Calculated properties

gas-phase reaction InH2(NMe2) → InH2 + NMe2; ωB97M-V//PBE0-D3(BJ) (remark: not checked against measurements); bond dissociation enthalpy at 298 K: 266.3 kJ mol⁻¹; ΔG_rxn at 298 K and 1 bar: 214 kJ mol⁻¹; ΔG_rxn at 500 K and 1 bar: 180 kJ mol⁻¹; ΔG_rxn at 700 K and 1 bar: 146 kJ mol⁻¹
AuY [Cmcm], crystal structure from r2SCAN, cell edges a, c, b in order of increasing length; r2SCAN + spin-orbit coupling + Boltzmann transport with a constant relaxation time (remark: the same calculation in r2SCAN missed its lab check on Hall coefficients for a constant mean free path; the mean Hall coefficient's sign depends on the scattering that is assumed); ordinary RH at 295 K (H ∥ a, low-field limit, negative if electron-like): -6.78 ×10⁻¹⁰ m³/C; ordinary Hall coefficient for B ∥ b and ωcτ ≪ 1 at 295 K (RH < 0 for electrons): 1.43 ×10⁻¹⁰ m³/C; ordinary Hall resistivity per unit field ρH/B at 295 K for weak B along c (negative for electron-like conduction): 4.72 ×10⁻¹⁰ m³/C; direction-averaged ordinary low-field Hall coefficient RH at 295 K (negative for electrons): -0.211 ×10⁻¹⁰ m³/C
surface reaction cyclo[CCHCHCHCH]* → cyclo[CCCHCHCH]* + H* over the Si-terminated (101̄2) plane of NbSi₂; RPBE//rev-vdW-DF2 (remark: not checked against measurements; the surface itself rearranges); reaction energy E_rxn, non-interacting separate adsorbates: -0.28 eV
acetic acid adsorbed on hydroxylated wurtzite ZnO(0001), with 5.6 bridging OH per nm², coverage 0.92 per nm², reacted: split into C2H3O2 (on Zn) and H (on O), 1 O-H bond opened; HSE06-D3//r2SCAN+rVV10 (remark: not checked against measurements; the slab has an unscreened polarization field; other products may be lower); energy of reactive adsorption from the gas phase, negative for exothermic adsorption: -2.22 eV